With isotropic Eliashberg theory in r2SCAN, we obtain for BaRu2Ge2 (I4/mmm) (spin-orbit: if heavy) an isotropic Eliashberg T_c (r2SCAN, SOC-corrected where applicable) of 0.0 K.

With DFT (r2SCAN), we obtain for K3Na2LiAsP17 (P1) a compression modulus of 16 GPa.